DFT results

| crystal | system | functional | remark | result |
|---|---|---|---|---|
| α-cristobalite SiO₂(101) surface with 4.9 single silanol groups per nm² | C atom (in C7H11Ru; bonded to 3 C and Ru; one of 2 alike) of the adsorbed product of the step O-H* + Ru(EtCp)(dmpd) → O-Ru(dmpd)* + EtCpH (dmpd = 2,4-dimethylpentadienyl), areal coverage of 0.61 per square nanometer | PBEsol ΔSCF on r²SCAN+rVV10 geometries | its lab check passed, but had no case like this; the product may have lower forms | core-level C 1s binding energy (from the vacuum level of the adsorbate-free surface, calibrated to one measured line) 290.75 eV |
| Ir(111)-(2×2) with 0.25 ML of O in fcc sites | C atom (in CH3AlCl; bonded to 3 H and Al, and to Ir of the surface) of reacted AlMe2Cl (split into CH3AlCl (on Ir and O) and CH3 (on O)), areal coverage of 0.98 per square nanometer | PBEsol ΔSCF on r²SCAN+rVV10 geometries | its lab check passed, but had no case like this; other products may be lower | core-level C 1s binding energy (from the Fermi level, calibrated to one measured line) 283.66 eV |